DFT results

InGaZnO4 in a low-density amorphous state at 5.24 g/cm³, In atom (bonded to 6 O at 2.09 to 2.63 Å), pristine, quenched model 4 | r²SCAN with semicore states (remark: such values missed their lab check, which had only other elements; a learned potential made the glass) | ¹¹⁵In nuclear quadrupole coupling constant (C_Q): -130 MHz